Q: What does r2SCAN give for a neutral Cr vacancy in SrCr2As2 (space group I4/mmm) (25-atom cell, from the pure elements) (remark: not the ground state; doubtful: it includes the strain energy of another functional's geometry)?
A: The formation enthalpy is 0.04 eV.

Task: estimate the HSE06 result for a neutral Zn-on-Pt antisite in Y2PtZn5 (space group P21/m) (32-atom cell, from the pure elements) (remark: doubtful: it includes the strain energy of another functional's geometry).
Answer: formation enthalpy 1.62 eV

Task: estimate the r2SCAN result for neutral antisite Zn on the Ni sublattice (next to 9 Ni and 3 Zn) in ZnNi4 (space group R-3m) (35-atom cell, Ni-rich) (remark: doubtful).
Answer: formation enthalpy -0.12 eV

Task: estimate the PBEsol result for a neutral vacancy on the F sublattice in GaSnNaF6 (space group P312) (27-atom cell, from the pure elements).
Answer: formation enthalpy 5.20 eV

Q: What does PBEsol give for a neutral vacancy on the Te sublattice (site 6 of 7) in Zn8STe7 (space group R3m) (48-atom cell, from the pure elements) (remark: doubtful: the cells may differ in a second way, such as a distortion that only some of them made, so their differences needn't come from the stated change)?
A: The formation enthalpy is 2.99 eV.

Q: What does HSE06 give for neutral antisite Ga on the Ag sublattice in GaAgSc2 (space group Fm-3m) (32-atom cell, from the pure elements) (remark: doubtful: it includes the strain energy of another functional's geometry)?
A: The formation enthalpy is -0.44 eV.

Task: estimate the SevenNet-0 (machine-learned potential) result for a neutral vacancy on the Pb sublattice (next to 4 S and 2 Se) in Sn2Pb3SSe4 (space group I4/mmm) (30-atom cell, from the pure elements).
Answer: formation enthalpy 1.11 eV

Task: estimate the r²SCAN+SOC result for neutral antisite Ti on the In sublattice in InTiHfN (space group P-3m1) (32-atom cell, from the pure elements) (remark: doubtful: it includes the strain energy of another functional's geometry).
Answer: formation enthalpy 0.78 eV

Task: estimate the HSE06 result for a neutral vacancy on the Y sublattice in Ni4YAs2 (space group P4_2/mnm) (28-atom cell, from the pure elements) (remark: doubtful: it includes the strain energy of another functional's geometry).
Answer: formation enthalpy 4.11 eV

Q: What does r2SCAN give for a neutral Sr vacancy in SrRuCuO5 (space group C2/c) (32-atom cell, from the pure elements)?
A: The formation enthalpy is 8.14 eV.

Task: estimate the r2SCAN result for a neutral Zr vacancy in Zr2TiIn (space group P4/mmm) (32-atom cell, from the pure elements).
Answer: formation enthalpy 2.18 eV

Q: What does PBEsol give for neutral antisite Si on the Ge sublattice in GeSi5 (space group P2/c) (48-atom cell, Ge-rich)?
A: The formation enthalpy is -0.04 eV.

Q: What does r²SCAN+D3(BJ) give for a neutral Ga-on-Sc antisite in Y2ScGaN (space group P4/mmm) (30-atom cell, from the pure elements)?
A: The formation enthalpy is 1.73 eV.

Task: estimate the r²SCAN+rVV10 result for neutral antisite S on the Se sublattice in Pb4S2SeTe (space group Pm) (32-atom cell, from the pure elements).
Answer: formation enthalpy -0.04 eV

Q: What does PBEsol give for a neutral vacancy on the Cu sublattice in CuLaO3 (space group P2_1/c) (40-atom cell, from the pure elements)?
A: The formation enthalpy is 4.39 eV.

Task: estimate the r²SCAN+rVV10 result for a neutral Se vacancy in TeSe2 (space group C2) (24-atom cell, Te-rich) (remark: doubtful: it includes the strain energy of another functional's geometry).
Answer: formation enthalpy 1.13 eV

Task: estimate the r2SCAN result for neutral antisite C on the N sublattice (site 2 of 2) in Nb8CN3 (space group P-3m1) (48-atom cell, from the pure elements).
Answer: formation enthalpy 0.73 eV

Task: estimate the r2SCAN result for a neutral vacancy on the Pt sublattice (13-fold site) in Pt7Ba3B2 (space group C2/m) (36-atom cell, from the pure elements).
Answer: formation enthalpy 1.90 eV

Q: What does MACE-MPA-0 (machine-learned potential) give for a neutral vacancy on the Ge sublattice in Nb5BGe3 (space group P6_3/mcm) (36-atom cell, from the pure elements)?
A: The formation enthalpy is 2.89 eV.

Q: What does HSE06 give for a neutral vacancy on the Au sublattice in AuInBaGe2 (space group I4mm) (25-atom cell, from the pure elements) (remark: doubtful: it includes the strain energy of another functional's geometry)?
A: The formation enthalpy is 1.79 eV.

Q: What does PBEsol give for a neutral vacancy on the Pt sublattice (next to 5 Pt and 5 Ti) in Pt5Ti3 (space group P4/mmm) (32-atom cell, Pt-rich)?
A: The formation enthalpy is 1.97 eV.

Q: What does PET-OMAD-S (machine-learned potential) give for a neutral vacancy on the Ag sublattice in Ga8InAg6 (space group R-3) (30-atom cell, from the pure elements)?
A: The formation enthalpy is 0.46 eV.

Task: estimate the SCAN+rVV10 result for neutral antisite I on the Na sublattice in NaICl2 (space group R-3m) (28-atom cell, from the pure elements) (remark: doubtful: it includes the strain energy of another functional's geometry).
Answer: formation enthalpy 4.59 eV

Q: What does PBEsol give for a neutral vacancy on the Ru sublattice (next to 6 Hf and 2 Nb) in Ru6NbHf5 (space group Immm) (24-atom cell, from the pure elements)?
A: The formation enthalpy is 1.85 eV.

Task: estimate the MACE-MPA-0 (machine-learned potential) result for a neutral Li interstitial defect in hexagonal LaH3O3 (28-atom cell, from the pure elements).
Answer: formation enthalpy -0.48 eV

Task: estimate the LDA result for the neutral Mg self-interstitial in SnGaMg14 (space group Amm2) (32-atom cell, from the pure elements) (remark: doubtful: it includes the strain energy of another functional's geometry).
Answer: formation enthalpy 1.14 eV

Task: estimate the MACE-MPA-0 (machine-learned potential) result for a neutral vacancy on the Mg sublattice in MgRbH2F (space group P4/mmm) (40-atom cell, from the pure elements).
Answer: formation enthalpy 0.36 eV

Task: estimate the r2SCAN result for a neutral Sn-on-In antisite (site 2 of 7) in Ag3In7Sn2 (space group P3m1) (36-atom cell, from the pure elements) (remark: doubtful: it includes the strain energy of another functional's geometry).
Answer: formation enthalpy 0.27 eV

Task: estimate the r2SCAN result for neutral antisite Ge on the Sc sublattice in ScGe3 (space group Cmcm) (32-atom cell, Ge-rich).
Answer: formation enthalpy 2.77 eV

Q: What does LDA give for a neutral Sc-on-Al antisite in Sc6Al2CN (space group Fm-3m) (40-atom cell, from the pure elements) (remark: doubtful: it includes the strain energy of another functional's geometry)?
A: The formation enthalpy is 3.09 eV.

Task: estimate the LAK result for neutral antisite Po on the Be sublattice in zinc-blende beryllium polonide (space group F-43m) (32-atom cell, Po-rich) (remark: doubtful: it includes the strain energy of another functional's geometry).
Answer: formation enthalpy 3.40 eV

Task: estimate the HSE06 result for a neutral In vacancy (next to 1 Au, 3 Pd and 6 Sn) in PdAu3In3Sn3 (space group P3m1) (30-atom cell, from the pure elements) (remark: doubtful: it includes the strain energy of another functional's geometry).
Answer: formation enthalpy 1.32 eV